Simulation summary

At the DFT (r2SCAN) level, Ca8N4Se in F-43m, No. 216 (at 300 K) shows a third-order force as a percentage of the second-order force for classical thermal displacements of 20, a percent 4-phonon contribution to τ⁻¹ of heat-carrying phonons of 6 and a tunnelling contribution as a percentage of thermal conductivity of 17.

At the DFT (r2SCAN) level, Mg2TaN3 in C2/c, No. 15 shows a Fröhlich coupling constant α for electrons of 1.37, a conduction-band polaron binding energy of 105 meV, a conduction-band polaron mass of 0.84 m₀, a Fröhlich α (holes) of 1.38, an Eb (hole polaron) of 105 meV and a hole polaron effective mass of 0.85 m₀.

According to DFT (r2SCAN), Ba3SrTa2O9 in P63/mmc, No. 194 has a hull distance of 15 meV per atom, a cohesive energy per atom of 6.55 eV/atom, a ρ of 6.70 g/cc and a formation energy E_f calculated with spin–orbit coupling (SOC) of -3.259 eV/atom.

According to HSE06 + spin-orbit coupling, anti-Ruddlesden–Popper Ba4As2O in I4/mmm, No. 139 has a σ/τ at zero doping and T = 600 K of 5.1e-05 ×10¹⁸ per Ω m s and a σ/τ at zero doping and T = 900 K of 0.0039 ×10¹⁸ per Ω m s.